Calculated properties

Compound; Case; Functional; d_avg(Gd–C) [Å]; Shortest C···H contact between neighbouring molecules [Å]; Smallest intermolecular H–H separation [Å]; Smallest intermolecular C–C separation [Å]; Shortest Gd···C contact between neighbouring molecules [Å]
Gd(C5H5)3(s); molecules joined by long bonds, space group P21/c, 8 formula units per primitive cell, hypothetical packing copied from the Ho analogue; rev-vdW-DF2; 2.738; 2.45; 2.06; 3.24; 2.89